Computed values

Crystal & Symmetry & Case & Method & Result \\
\hline
TaNbC & P3m1 & under biaxial strain of -1.5% in the (0001) plane & PET-MAD-S 1.6 (machine-learned potential) & energy relative to the unstrained cell 8.478 meV/atom; mean in-plane stress, positive in tension -6.615 GPa \\
TiNbRu2 & P4/mmm & -2.25% uniaxial strain along [110] & PET-OMat-S (machine-learned potential) & energy relative to the unstrained cell 4.799 meV/atom; uniaxial stress, positive in tension -4.403 GPa \\
HZO & P-4m2 & +2% strain applied along the [001] axis & PET-OMAD-S (machine-learned potential) & energy relative to the unstrained cell 3.712 meV/atom; uniaxial stress, positive in tension 5.198 GPa \\
InGaAl2AsSb3 & Pm & +1% strain applied along the [010] axis & PBEsol & energy relative to the unstrained cell 0.630 meV/atom; uniaxial stress, positive in tension 0.726 GPa \\
Ge3Si5 & Cmm2 & +1.6% strain applied along the [010] axis & MACE-MPA-0 (machine-learned potential) & energy relative to the unstrained cell 1.957 meV/atom; uniaxial stress, positive in tension 1.830 GPa \\
lithium iron(III) pyrophosphate & P21 & under biaxial strain of +1.5% in the (001) plane & CHGNet 0.3.0 (machine-learned potential) & energy relative to the unstrained cell 1.352 meV/atom; mean in-plane stress, positive in tension 1.192 GPa \\
h-boron nitride & P63/mmc & under biaxial strain of +0.5% in the (0001) plane & optB88-vdW & energy relative to the unstrained cell 1.585 meV/atom; mean in-plane stress, positive in tension 5.146 GPa \\
TaNbW2S8 & Pmm2 & under biaxial strain of +4.5% in the (010) plane & PBE+D3(BJ) & energy relative to the unstrained cell 56.75 meV/atom; mean in-plane stress, positive in tension 10.49 GPa \\
Sr2NbTiO6 & P4/mmm & under biaxial strain of +3% in the (001) plane & PET-OMAD-S (machine-learned potential) & energy relative to the unstrained cell 25.18 meV/atom; mean in-plane stress, positive in tension 10.18 GPa \\
MgCdZnO3 & P3m1 & under biaxial strain of +1% in the (0001) plane & PBEsol & energy relative to the unstrained cell 1.149 meV/atom; mean in-plane stress, positive in tension 1.379 GPa \\
Pb2HfTiO6 & Pmm2 & under biaxial strain of +1% in the (001) plane, other dimensions fixed & PBE & energy relative to the unstrained cell 2.752 meV/atom; mean in-plane stress, positive in tension 3.047 GPa \\
WMoSSe3 & Cm & +1.8% shear strain between [010] and [100] & PET-OMat-S+D3(BJ) (machine-learned potential) & energy relative to the unstrained cell 0.389 meV/atom; shear stress 0.354 GPa \\